Computed values

When single Co atom on freestanding 1T-HfS2 monolayer with one S vacancy in the top S layer is calculated with rev-vdW-DF2 on r2SCAN+rVV10 geometries (remark: the same calculation in r2SCAN+rVV10 missed its lab check), the maximum binding energy over all sites, relative to the free atom (positive = bound) is 4.85 eV, the ΔE_TS for atom permeation, referenced to the gas-phase atom is -2.83 eV, the ΔE at the most stable site, relative to an adatom on the defect-free sheet is -0.87 eV and the ΔE_TS for passing through the sheet (ref. adatom on pristine sheet) is 1.15 eV.
When one Cr adatom on free-standing monolayer 1H-MoS2 with a 21.8° pentagon-heptagon tilt boundary containing S-S bonds is calculated with rev-vdW-DF2 on r2SCAN+rVV10 geometries (remark: the same calculation in r2SCAN+rVV10 missed its lab check), the maximum binding energy over all sites, relative to the free atom (positive = bound) is 5.02 eV, the ΔE_TS for atom permeation, referenced to the gas-phase atom is -3.54 eV, the ΔE at the most stable site, relative to an adatom on the defect-free sheet is -3.64 eV and the ΔE_TS for passing through the sheet (ref. adatom on pristine sheet) is -2.15 eV.
We ran rev-vdW-DF2 on r2SCAN+rVV10 geometries on single lead adatom on suspended monolayer MoTe2 (1H polytype) without defects (remark: the same calculation in r2SCAN+rVV10 missed its lab check) and found that its maximum binding energy over all sites, relative to the free atom (positive = bound) is 1.14 eV and its ΔE_TS for atom permeation, referenced to the gas-phase atom is 2.51 eV.
We ran r²SCAN on the Cl_Cu + N_i defect complex in cubic Cu in Fm-3m (108-site supercell) (remark: not checked against measurements) and found that its E_bind for the most energetically favourable geometry found (positive if bound) is 0.331 eV.
We ran HSE06+rVV10 on r2SCAN+rVV10 geometries on one zirconium atom on an unsupported 1H-MoS2 monolayer with a pair of sulfur vacancies stacked directly above one another in the two faces (remark: the same calculation in r2SCAN+rVV10 missed its lab check) and found that its maximum binding energy over all sites, relative to the free atom (positive = bound) is 6.86 eV, its ΔE_TS for atom permeation, referenced to the gas-phase atom is -3.17 eV, its ΔE at the most stable site, relative to an adatom on the defect-free sheet is -3.73 eV and its ΔE_TS for passing through the sheet (ref. adatom on pristine sheet) is -0.04 eV.
When one Ru atom on free-standing monolayer 1H-WS2 with two S vacancies, one in each face and as close as they can be is calculated with RPBE on r2SCAN+rVV10 geometries (remark: the same calculation in r2SCAN+rVV10 missed its lab check), the maximum binding energy over all sites, relative to the free atom (positive = bound) is 3.77 eV and the ΔE at the most stable site, relative to an adatom on the defect-free sheet is -1.84 eV.
We ran RPBE on r2SCAN+rVV10 geometries on one Mo atom on free-standing monolayer 1H-MoS2 with a vacancy of one Mo and three of its S neighbours (cut from the upper face) (remark: the same calculation in r2SCAN+rVV10 missed its lab check) and found that its maximum binding energy over all sites, relative to the free atom (positive = bound) is 6.77 eV and its ΔE at the most stable site, relative to an adatom on the defect-free sheet is -5.95 eV.
We ran RPBE on r2SCAN+rVV10 geometries on a lone Ga atom on free-standing graphene with a six-atom hole made by deleting a single ring (remark: the same calculation in r2SCAN+rVV10 missed its lab check) and found that its maximum binding energy over all sites, relative to the free atom (positive = bound) is 5.03 eV and its ΔE at the most stable site, relative to an adatom on the defect-free sheet is -4.55 eV.
We ran r2SCAN+rVV10 on one Mo atom on free-standing single-layer 1T-PtSe2 with one Pt atom removed (remark: this method missed its lab check; a much deeper state that heals the lattice may be missing; a lower state that displaces an atom of the sheet isn't counted) and found that its maximum binding energy over all sites, relative to the free atom (positive = bound) is 6.05 eV, its energy change on moving one Mo atom from the bulk to its most stable site is -0.06 eV and its ΔE at the most stable site, relative to an adatom on the defect-free sheet is -4.44 eV.
We ran RPBE on rescaled r2SCAN geometries on the O_i–P_Al defect pair in cubic Al in Fm-3m (108-site supercell, 4.57 Å apart, sharing 1 host neighbour, O beside 4 Al) (remark: not checked against measurements; takes r2SCAN's k-mesh correction, which is too large for this functional) and found that its pair binding energy (positive when binding is favorable) is 0.044 eV.
We ran RPBE on r2SCAN+rVV10 geometries on one Ni atom on free-standing monolayer h-BN with a single B vacancy (remark: the same calculation in r2SCAN+rVV10 missed its lab check) and found that its maximum binding energy over all sites, relative to the free atom (positive = bound) is 7.30 eV, its ΔE_TS for atom permeation, referenced to the gas-phase atom is -6.42 eV, its ΔE at the most stable site, relative to an adatom on the defect-free sheet is -6.87 eV and its ΔE_TS for passing through the sheet (ref. adatom on pristine sheet) is -5.99 eV.
We ran RPBE on r2SCAN+rVV10 geometries on Ru/GaSe monolayer with one upper-face Se monovacancy (one Ru atom, no substrate) (remark: the same calculation in r2SCAN+rVV10 missed its lab check) and found that its maximum binding energy over all sites, relative to the free atom (positive = bound) is 6.14 eV and its ΔE at the most stable site, relative to an adatom on the defect-free sheet is -5.02 eV.
We ran r2SCAN+rVV10 on rev-vdW-DF2 geometries on one chromium atom on an unsupported 1H-TaS2 monolayer with a pair of sulfur vacancies stacked directly above one another in the two faces (remark: this method missed its lab check; noisy, as this method makes the sheet falsely magnetic) and found that its maximum binding energy over all sites, relative to the free atom (positive = bound) is 3.18 eV, its ΔE_TS for atom permeation, referenced to the gas-phase atom is -0.71 eV, its ΔE at the most stable site, relative to an adatom on the defect-free sheet is -0.11 eV and its ΔE_TS for passing through the sheet (ref. adatom on pristine sheet) is 2.36 eV.
We ran HSE06+rVV10 on r2SCAN+rVV10 geometries on one Rh atom on substrate-free monolayer 1H-MoTe2 with an isolated O_Te point defect in the top Te sublayer (remark: the same calculation in r2SCAN+rVV10 missed its lab check) and found that its maximum binding energy over all sites, relative to the free atom (positive = bound) is 3.80 eV, its ΔE_TS for atom permeation, referenced to the gas-phase atom is -2.13 eV, its ΔE at the most stable site, relative to an adatom on the defect-free sheet is -1.00 eV and its ΔE_TS for passing through the sheet (ref. adatom on pristine sheet) is 0.67 eV.
We ran HSE06+rVV10 on r2SCAN+rVV10 geometries on lone hafnium atom on a free-standing one-layer 1H-WS2 membrane with one missing S atom in the top face (remark: the same calculation in r2SCAN+rVV10 missed its lab check) and found that its maximum binding energy over all sites, relative to the free atom (positive = bound) is 6.59 eV, its ΔE_TS for atom permeation, referenced to the gas-phase atom is -0.27 eV, its ΔE at the most stable site, relative to an adatom on the defect-free sheet is -4.60 eV and its ΔE_TS for passing through the sheet (ref. adatom on pristine sheet) is 1.72 eV.
We ran r2SCAN+rVV10 on single Pd atom on free-standing ML 1H-WSe2 with a pair of nearest-neighbour vacant Se columns (remark: this method missed its lab check) and found that its maximum binding energy over all sites, relative to the free atom (positive = bound) is 4.44 eV, its ΔE_TS for atom permeation, referenced to the gas-phase atom is -3.04 eV, its energy change on moving one Pd atom from the bulk to its most stable site is 0.00 eV, its E_f of the penetration transition state (μ_Pd = bulk Pd) is 1.40 eV, its ΔE at the most stable site, relative to an adatom on the defect-free sheet is -2.18 eV and its ΔE_TS for passing through the sheet (ref. adatom on pristine sheet) is -0.78 eV.
We ran HSE06+rVV10 on r2SCAN+rVV10 geometries on one Ta atom on free-standing monolayer 1H-MoS2 with a 21.8° tilt boundary of pentagons and heptagons, with Mo-Mo bonds (remark: the same calculation in r2SCAN+rVV10 missed its lab check) and found that its maximum binding energy over all sites, relative to the free atom (positive = bound) is 8.37 eV, its ΔE_TS for atom permeation, referenced to the gas-phase atom is -7.13 eV, its ΔE at the most stable site, relative to an adatom on the defect-free sheet is -5.44 eV and its ΔE_TS for passing through the sheet (ref. adatom on pristine sheet) is -4.20 eV.
When one Cu adatom on 4% biaxially tensile-strained free-standing monolayer 1H-MoS2 with two S vacancies, one on each face, as near as they can be is calculated with rev-vdW-DF2 on r2SCAN+rVV10 geometries (remark: the same calculation in r2SCAN+rVV10 missed its lab check), the maximum binding energy over all sites, relative to the free atom (positive = bound) is 3.11 eV, the ΔE_TS for atom permeation, referenced to the gas-phase atom is -2.08 eV, the ΔE at the most stable site, relative to an adatom on the defect-free sheet is -1.41 eV and the ΔE_TS for passing through the sheet (ref. adatom on pristine sheet) is -0.37 eV.
We ran RPBE on r2SCAN+rVV10 geometries on single Pd adatom on a free-standing pristine 1T-PtS2 monolayer (remark: the same calculation in r2SCAN+rVV10 missed its lab check) and found that its maximum binding energy over all sites, relative to the free atom (positive = bound) is 1.70 eV and its ΔE_TS for atom permeation, referenced to the gas-phase atom is 2.01 eV.
We ran HSE06+rVV10 on r2SCAN+rVV10 geometries on Sb (single atom) / free-standing 1L h-BN with one V_B (remark: the same calculation in r2SCAN+rVV10 missed its lab check) and found that its maximum binding energy over all sites, relative to the free atom (positive = bound) is 8.63 eV and its ΔE at the most stable site, relative to an adatom on the defect-free sheet is -8.46 eV.
When single Ag atom on free-standing ML 1H-WS2 with a pair of nearest-neighbour vacant S columns is calculated with rev-vdW-DF2 on r2SCAN+rVV10 geometries (remark: the same calculation in r2SCAN+rVV10 missed its lab check), the maximum binding energy over all sites, relative to the free atom (positive = bound) is 2.33 eV, the ΔE_TS for atom permeation, referenced to the gas-phase atom is 1.22 eV, the ΔE at the most stable site, relative to an adatom on the defect-free sheet is -1.75 eV and the ΔE_TS for passing through the sheet (ref. adatom on pristine sheet) is 1.80 eV.
When one Sn atom on free-standing pristine monolayer 1T-SnS2 is calculated with rev-vdW-DF2 on r2SCAN+rVV10 geometries (remark: the same calculation in r2SCAN+rVV10 missed its lab check; may not be converged), the maximum binding energy over all sites, relative to the free atom (positive = bound) is 2.74 eV.
We ran r2SCAN+rVV10 on one lead atom on free-standing monolayer 1H-WS2 with one tungsten vacancy (remark: this method missed its lab check) and found that its maximum binding energy over all sites, relative to the free atom (positive = bound) is 3.63 eV, its ΔE_TS for atom permeation, referenced to the gas-phase atom is -1.94 eV, its energy change on moving one Pb atom from the bulk to its most stable site is -0.53 eV, its E_f of the penetration transition state (μ_Pb = bulk Pb) is 1.16 eV, its ΔE at the most stable site, relative to an adatom on the defect-free sheet is -2.68 eV and its ΔE_TS for passing through the sheet (ref. adatom on pristine sheet) is -0.99 eV.
When single Sb atom on S-deficient freestanding monolayer 1T-PtS2, with a closest pair of S atoms removed from the top and bottom surfaces is calculated with rev-vdW-DF2 on r2SCAN+rVV10 geometries (remark: the same calculation in r2SCAN+rVV10 missed its lab check; may not be converged; the empty opening is metastable), the maximum binding energy over all sites, relative to the free atom (positive = bound) is 3.78 eV, the ΔE_TS for atom permeation, referenced to the gas-phase atom is -2.05 eV, the ΔE at the most stable site, relative to an adatom on the defect-free sheet is -2.65 eV and the ΔE_TS for passing through the sheet (ref. adatom on pristine sheet) is -0.92 eV.
When one Rh atom on substrate-free monolayer 1H-MoS2 with a Mo-centred vacancy including three of its first-shell S atoms (cut from the top face) is calculated with RPBE on r2SCAN+rVV10 geometries (remark: the same calculation in r2SCAN+rVV10 missed its lab check), the maximum binding energy over all sites, relative to the free atom (positive = bound) is 5.93 eV and the ΔE at the most stable site, relative to an adatom on the defect-free sheet is -3.58 eV.
We ran r2SCAN+rVV10 on one yttrium atom on free-standing monolayer 1H-WS2 with one tungsten vacancy (remark: this method missed its lab check) and found that its maximum binding energy over all sites, relative to the free atom (positive = bound) is 10.44 eV, its ΔE_TS for atom permeation, referenced to the gas-phase atom is -6.75 eV, its energy change on moving one Y atom from the bulk to its most stable site is -6.11 eV, its E_f of the penetration transition state (μ_Y = bulk Y) is -2.41 eV, its ΔE at the most stable site, relative to an adatom on the defect-free sheet is -8.46 eV and its ΔE_TS for passing through the sheet (ref. adatom on pristine sheet) is -4.77 eV.
When one iridium atom on an unsupported, defect-free monolayer of GaSe is calculated with RPBE on r2SCAN+rVV10 geometries (remark: the same calculation in r2SCAN+rVV10 missed its lab check), the maximum binding energy over all sites, relative to the free atom (positive = bound) is 4.86 eV.
We ran RPBE on r2SCAN+rVV10 geometries on Pt/InSe monolayer with one upper-face Se monovacancy (one Pt atom, no substrate) (remark: the same calculation in r2SCAN+rVV10 missed its lab check) and found that its maximum binding energy over all sites, relative to the free atom (positive = bound) is 5.86 eV and its ΔE_TS for atom permeation, referenced to the gas-phase atom is -2.77 eV.
When single Cr atom on freestanding 1T-HfSe2 monolayer with one Se vacancy in the top Se layer is calculated with RPBE on r2SCAN+rVV10 geometries (remark: the same calculation in r2SCAN+rVV10 missed its lab check), the maximum binding energy over all sites, relative to the free atom (positive = bound) is 1.89 eV and the ΔE at the most stable site, relative to an adatom on the defect-free sheet is 0.00 eV.
We ran rev-vdW-DF2 on r2SCAN+rVV10 geometries on single Sc adatom on a free-standing pristine 1T-TiS2 monolayer (remark: the same calculation in r2SCAN+rVV10 missed its lab check) and found that its maximum binding energy over all sites, relative to the free atom (positive = bound) is 6.10 eV and its ΔE_TS for atom permeation, referenced to the gas-phase atom is -3.51 eV.
When one Sn atom on free-standing monolayer 1H-WS2 with two neighbouring empty S columns is calculated with r2SCAN+rVV10 (remark: this method missed its lab check; a lower state that displaces an atom of the sheet isn't counted), the maximum binding energy over all sites, relative to the free atom (positive = bound) is 3.41 eV, the energy change on moving one Sn atom from the bulk to its most stable site is -0.02 eV and the ΔE at the most stable site, relative to an adatom on the defect-free sheet is -2.40 eV.
When one Sn adatom on free-standing monolayer h-BN with a four-atom hole (one N and its three neighbours) whose 6 rim atoms each carry one H is calculated with HSE06+rVV10 on r2SCAN+rVV10 geometries (remark: the same calculation in r2SCAN+rVV10 missed its lab check), the maximum binding energy over all sites, relative to the free atom (positive = bound) is 0.66 eV, the ΔE_TS for atom permeation, referenced to the gas-phase atom is 1.15 eV, the ΔE at the most stable site, relative to an adatom on the defect-free sheet is -0.13 eV and the ΔE_TS for passing through the sheet (ref. adatom on pristine sheet) is 1.68 eV.